Calculated properties

Calculations on a sheet of VReS4 (on the lattice of MoReS4) with r2SCAN yield a calculated energy gap of 0.82 eV.